DFT results

Compound	Space group	Case	Theory	Remark	Result
AgInW2O8	P2/c	Sr on Ag's site, in the growth that favours it most	r²SCAN with HSE06 band edges	further charges may be stable	formation energy with Fermi level in mid gap 0.32 eV
Ba₂SrO₃ (barium strontium oxide)	No. 71	point defect Ba_Sr	r²SCAN with HSE06 band edges	-	unpaired electrons (charge +1) 1; unpaired electrons (charge 0) 0.00
AlN	F-43m	Mg on Al's site	r²SCAN with HSE06 band edges	further charges may be stable	unpaired electrons (charge 0) 1; unpaired electrons (charge -1) 0.00
wolframite-type GaO₄Ta	-	(011)-oriented surface, terminated by O over Ga	r2SCAN	-	outer atoms move out from slab middle (O) -0.04 Å
anti-CdI2-type Ti2O	P-3m1	dilute Cu solute	r2SCAN	it replaces Ti	heat of solution at saturation 1.69 eV; change of volume 0.1 Å³ per solute atom
L12 Al₃Hf	-	(110)-oriented surface, terminated by half a layer of HfAl over 2 Al	r2SCAN	-	outer atoms move out from slab middle (Hf) -0.18 Å; outer atoms move out from slab middle (Al) 0.03 Å
CsFO₇P₂Si	No. 4	(100)-oriented surface, terminated by O over F, O and Si, from the bulk band edges	r2SCAN	-	ionization potential 8.4 eV
CaGeO3 wollastonite	P-1	Ge on Ca's site, site 2i at 0.26 0.43 0.71	r²SCAN with HSE06 band edges	further charges may be stable	transition level above valence band (+2/0) 2.65 eV; transition level below conduction band (+2/0) 2.78 eV
Ag₃MgF₆ (silver magnesium fluoride)	No. 14	(010)-oriented surface, terminated by half a layer of F over half a layer of F, Ag, F, AgMg, F, Ag, 2 F, 2 F and Ag, from the bulk band edges	r2SCAN	-	electron affinity 6.7 eV
TaNiP (tantalum nickel phosphide)	No. 62	(100)-oriented surface, terminated by Ta over Ni	r2SCAN	-	tensile surface stress averaged over directions -1.3 N/m
Heusler Ru2TiSn	Fm-3m	Sn vacancy, in the growth that favours it most	r²SCAN with HSE06 band edges	further charges may be stable	formation energy with Fermi level in mid gap 0.87 eV
SrAl₄O₇ (strontium aluminum oxide)	No. 15	point defect Alᵢ	r²SCAN with HSE06 band edges	further charges may be stable	transition level above valence band (+3/+1) 3.59 eV; transition level below conduction band (+3/+1) 1.96 eV
Sr2Ta2O7	Cmc21	neutral O vacancy, site 4a at 0 0.15 1.0, O-rich	r2SCAN	-	unrelaxed formation energy 6.64 eV; change of net moment 0.0 μB
BeNa₂O₄Si	No. 14	point defect V_O, at (0.06, 0.24, 0.38), Wyckoff 4e, for the growth condition that minimizes the defect's E_f	r²SCAN with HSE06 band edges	further charges may be stable	formation energy with Fermi level in mid gap 1.05 eV
HfZrO₄ (hafnium zirconium oxide)	No. 7	(F_O–V_Hf) defect complex, compositionally ordered alloy	HSE06	F_O–v_Hf(+1) can rearrange into a lower defect; the host may rearrange around F_O–v_Hf(+1); the host may rearrange around F_O–v_Hf(0); F_O–v_Hf can rearrange into a lower defect	transition level above valence band (+1/0) 1.14 eV; transition level below conduction band (+1/0) 4.45 eV
C2H7GdO8S	P-1	(001) surface, ending in H over H, from the bulk band edges	r²SCAN+rVV10	-	electron affinity 2.3 eV
Ge	-	point defect In_Ge	HSE06	shallow levels aren't counted	only stable charge -1 e
YSc₂N₃ (yttrium scandium nitride)	No. 164	point defect Mg_Sc	r²SCAN with HSE06 band edges	-	transition level above valence band (0/-1) 0.00 eV; transition level below conduction band (0/-1) 0.91 eV
wurtzite GaN	P63mc	As on N's site next to Zn on Ga's site	r2SCAN	As_N–Zn_Ga can rearrange into a lower defect	metastable transition level above valence band (+2/+1) -0.35 eV
BiScO₃ (bismuth scandium oxide)	No. 161	point defect N_O	r²SCAN with HSE06 band edges	further charges may be stable	transition level above valence band (+3/0) 1.22 eV; transition level below conduction band (+3/0) 3.07 eV; transition level above valence band (0/-1) 1.35 eV; transition level below conduction band (0/-1) 2.94 eV
Cu₂HfSeTe₂	No. 12	point defect V_Te, Wyckoff position 4i (0.42, 0, 0.63)	r²SCAN with HSE06 band edges	-	emission width at 300 K (electron capture at charge +2) 0.27 eV
Al8SbAs7	F-43m	C on Sb's site, in the growth that favours it most	r²SCAN with HSE06 band edges	-	formation energy with Fermi level in mid gap 0.53 eV
ZnSe	-	Cr migration by the interstitial mechanism, zinc-blende, charge +1, unpaired electrons: 5	HSE06	this method missed its lab check	migration barrier (in all three dimensions) 0.42 eV
MgCoP4O12	C2/c	(001) surface, ending in O over O and O, from the bulk band edges	r²SCAN+U	-	ionization potential 8.7 eV